First-principles data

monoclinic B2AlInPAs3 [Cm, monoclinic] was studied in LDA (remark: doubtful: it includes the strain energy of another functional's geometry), where its mixing energy relative to B2Al2PAs3 and B2In2PAs3 in the Cm structure equals 1.740 meV per atom.